Simulation summary

## monoclinic CoFe2Pt3 (001) surface (P2/m), 13.0 Å film
DFT (r2SCAN) results
E_vac − EF: 4.97 eV

## YInO3 (P63cm), Hf substituting for Y (site 2 of 2), 1 in 6
r2SCAN+D3(BJ) results
ΔE_sub: 1.06 eV

## monoclinic ordered Ga0.6Al0.4Sb (100) surface (C2), 9.7 Å film
rev-vdW-DF2 results
remark: doubtful: it includes the strain energy of another functional's geometry
surface energy γ: 0.76 J/m^2

## rhombohedral O6RuSr3 (R-3), neutral vacancy on the oxygen sublattice (VO) (site 2 of 2), 40-atom cell, from the pure elements
AM05 results
remark: doubtful: it includes the strain energy of another functional's geometry
defect formation energy: 2.54 eV

## monoclinic AsHRb2Zn (P2_1/m), substitutional gallium impurity at the zinc site (GaZn), 1 in 6
MS-PBEl results
net spin magnetisation per cell: 0.999 μB
largest local magnetic moment (spin contribution): 0.190 μB

## rhombohedral Al2BiLaO6 (#146), neutral bismuth on the aluminum site (site 2 of 2), 40-atom cell, from the pure elements
r2SCAN+D3(BJ)-ATM results
defect formation energy: 9.95 eV

## hexagonal PtSiZr (10-10) surface (P6_3mc), 10.9 Å film
DFT (PBEsol) results
remark: doubtful: the cells may differ in a second way, such as a distortion that only some of them made, so their differences needn't come from the stated change
surface energy γ: 2.03 J/m^2

## trigonal ordered Ba0.5Sr0.5 (10-10) surface (P-3m1), 14.7 Å film
DFT (r2SCAN) results
surface energy γ: 0.35 J/m^2